First-principles data

| Crystal | Symmetry | System | Method | Result |
|---|---|---|---|---|
| RbIrTe2 | P-3m1 | - | PBEsol+SOC | calculated smallest valence-to-conduction band gap at the same k-point 0.801 eV |
| CdZn6S7 | R3m | under +5.4% shear between [11-20] and [0001] | PBE0 | calculated smallest valence-to-conduction band gap at the same k-point 3.388 eV; strain energy per atom 5.029 meV per atom; shear component of the stress tensor 1.445 GPa |
| Cd5S2Se2Te | R3m | - | r²SCAN+rVV10 | calculated smallest valence-to-conduction band gap at the same k-point 0.319 eV |
| HfTiGe2O8 | Cmm2 | on the lattice of HfSnGe2O8 | HSE06 | calculated smallest valence-to-conduction band gap at the same k-point 3.449 eV |
| Ga2TaAsO8 | Cmmm | biaxial ε∥ = -1.2%, (010) plane | LDA | calculated smallest valence-to-conduction band gap at the same k-point 1.306 eV |
| SrMgHgN2 | I4mm | - | HSE12s | calculated smallest valence-to-conduction band gap at the same k-point 1.611 eV; direction-averaged hole mass mh (harmonic mean) 0.600 m_e |
| LiSbAs2 | I-42d | - | HSE06 | calculated smallest valence-to-conduction band gap at the same k-point 1.359 eV; direction-averaged hole mass mh (harmonic mean) 0.238 m_e |
| GaAl3N2P2 | Pm | - | evGW@r²SCAN | calculated smallest valence-to-conduction band gap at the same k-point 2.291 eV |
| ordered Mg0.75Zn0.25O | C2/m | at p = 3 GPa | HSEsol | calculated smallest valence-to-conduction band gap at the same k-point 5.686 eV |
| TeS2 | R-3m | biaxial ε∥ = -2%, (0001) plane | rVV10 | calculated smallest valence-to-conduction band gap at the same k-point 0.399 eV |
| ordered Ge0.125Si0.875 | Cm | - | LDA | calculated smallest valence-to-conduction band gap at the same k-point 0.769 eV |
| CsLi2F3 | Immm | in the RbLi2F3 lattice | DD-r²SCANH+SOC | calculated smallest valence-to-conduction band gap at the same k-point 12.09 eV |
| Cd2HgZnSe4 | Cm | - | TPSS | calculated smallest valence-to-conduction band gap at the same k-point 0.362 eV |
| IBr | P21/c | at 4 GPa | DD-r²SCANH | calculated smallest valence-to-conduction band gap at the same k-point 1.755 eV |
| CsAuCdTe2 | Cmme | - | r²SCANh | calculated smallest valence-to-conduction band gap at the same k-point 2.804 eV |
| BeMgGeTe4 | I-4 | - | TASK | calculated smallest valence-to-conduction band gap at the same k-point 2.057 eV |